anatase (titanium dioxide), Al(Ti)-F(O) complex, charge +1, spin 1/2, about C1 symmetry, nucleus: F with 1 Al at 1.90 Å and 2 Ti at 2.12 to 2.29 Å, part of the defect, 2.6 Å from the atom with the most spin
functional: DD-PBE0 on HSE06 geometries
remark: a lower, rearranged state exists
isotropic ¹⁹F hyperfine coupling constant: 22.4 MHz
¹⁹F dipolar hyperfine coupling T (A∥ = A_iso + 2T): 24.7 MHz
Voronoi atomic spin population ρ: 0.012 electrons